Computed values

When the Ru_Co defect in LaCo in P6_3/mmc (1 out of 16) is calculated with DFT (PBEsol), the a is 4.678 Å, the unit-cell parameter c is 4.588 Å, the mean dopant–neighbour distance over the 2 closest atoms is 2.356 Å and the per-atom volume change ΔV/V0 is 0.901 %.
When the Ge_Sb defect in Au7AgIn2Sb2 in C2/m (1 out of 4) is calculated with GAM, the density of states N(E) averaged over approximately EF ± 0.4 eV is 0.408 states/eV per atom.
We ran DFT (PBEsol) on RuCoNi2 in P-6m2 and found that its a is 2.547 Å, its unit-cell parameter c is 8.074 Å, its ρ_calc is 10.16 g/cm3, its mean nearest-neighbour distance is 2.474 Å and its closest atom–atom distance is 2.451 Å.
When a (100) film of MgYAl4 (about 9 Å thick ({11-20} on the underlying hexagonal axes)) is calculated with BLYP, the density of states N(E) averaged over approximately EF ± 0.2 eV is 0.502 states/eV per atom.
When V4InC2As in P-6m2 is calculated with PET-OMat-S (machine-learned potential), the bulk modulus K is 161 GPa.
We ran r2SCAN meta-GGA on the neutral Sc_Zn defect (6-fold site) in Sc2Au2Zn3 in C2/m (28-atom simulation cell, with respect to the elemental phases) and found that its defect formation enthalpy ΔHf is 0.0 eV.
When the neutral V_Sn defect in kesterite-type copper zinc tin sulphide (32-atom simulation cell, with respect to the elemental phases) is calculated with PET-OMat-S (machine-learned potential), the defect formation enthalpy ΔHf is 3.1 eV.
When the Mn_Ni defect (next to 12 Ni) in Ni7Sn in Fm-3m (1 out of 28) is calculated with DFT (PBEsol), the energy of substitution is -0.5 eV.
We ran r2SCAN meta-GGA on an atomically thin sheet of MnPt2Se6 in C2/m (1L) and found that its calculated energy band gap is 0.8 eV.
We ran r2SCAN meta-GGA on a (100)-oriented In2Te surface in Cmcm (film thickness 8.7 Å) and found that its density of states N(E) averaged over approximately EF ± 0.2 eV is 0.326 states/eV per atom.
When a (010)-oriented La3Pt4Ge2 surface in C2/m (film thickness 4.3 Å) is calculated with DFT (PBEsol), the mean nearest-neighbour distance is 2.596 Å, the separation of the film's two opposite outermost atomic planes is 3.412 Å and the closest atom–atom distance is 2.496 Å.
We ran DFT-LDA on a (001)-oriented RbFeS2 surface in C2/c (film thickness 7.2 Å) and found that its density of states N(E) averaged over approximately EF ± 0.2 eV is 0.683 states/eV per atom, its near-EF spin polarization is -44.65 % and its max. atomic spin moment ms is 2.085 Bohr magnetons.
When the neutral V_Nb defect in ScNbSi in P4/nmm (24-atom simulation cell) is calculated with DFT (PBEsol) (remark: doubtful: the average over energy may be far from the value at the Fermi level itself, and can even change the other way), the density of states N(E) averaged over approximately EF ± 0.4 eV is 0.809 states/eV per atom.
We ran optB88-vdW on Pt substituting for Sn in IrSn2 in Fm-3m (1 in 16) and found that its density of states N(E) averaged over approximately EF ± 0.4 eV is 0.455 states/eV per atom.
When strontium gallium sulfide in I422 is calculated with HSE06 hybrid DFT, the calculated energy band gap is 3.9 eV. In the lab, SrGa2S4 (orthorhombic, Fddd) shows a band gap of 4.4 eV.
We ran r2SCAN+D3(BJ) on WMoS2Se2 in P2/m and found that its electron band mass is 0.66 m₀.
When the Sn_Al defect (5-fold site) in Ca2Pt4Al3Si in P-4m2 (1 out of 12) is calculated with HSE06 hybrid DFT, the density of states N(E) averaged over approximately EF ± 0.4 eV is 0.376 states/eV per atom.
We ran DFT (PBEsol) on the Ta_Sn defect in Hf2SnGeO8 in Pm (1 out of 4) and found that its energy of substitution is -2.7 eV.
We ran HISS on the (010) surface of YNbN2O in Pmc21 (18.5 Å film) (remark: doubtful: it includes the strain energy of another functional's geometry) and found that its surface energy γ is 1.0 J m-2.
We ran MVS on a (110)-oriented NbW2Mo4 surface in Fmmm (film thickness 6.4 Å) and found that its density of states N(E) averaged over approximately EF ± 0.2 eV is 0.836 states/eV per atom.
We ran r2SCAN meta-GGA on a (111)-oriented Co3Si surface in Pm-3m (film thickness 11.9 Å) and found that its mean nearest-neighbour distance is 2.437 Å, its separation of the film's two opposite outermost atomic planes is 10.05 Å and its closest atom–atom distance is 2.416 Å.
We ran HSE06 hybrid DFT on AuSb in R-3m and found that its density of states N(E) averaged over approximately EF ± 0.2 eV is 0.401 states/eV per atom and its mean magnitude of the group velocity on the Fermi surface is 10.81 10⁵ m/s.
We ran r2SCAN meta-GGA on a (101)-oriented Y5CuGa4 surface in P4/mmm (film thickness 13.7 Å) and found that its work function is 3.6 eV.
When Rh substituting for Co in a sheet of AuCoF6 (1 in 4) is calculated with DFT (PBEsol), the ionisation energy is 7.6 eV.